[DFT (r2SCAN)] anatase (titanium(IV) oxide), F_O–Mg_Ti complex, q = -1 (remark: such values missed their lab check, which had only other elements): initial-state Ti 2p binding-energy shift from the perfect crystal (mean over 2 atoms 2.4 Å from the defect's centre) = -0.21 eV, initial-state Ti 2p binding-energy shift from the perfect crystal (mean over 3 atoms 3.9 Å from the defect's centre) = -0.27 eV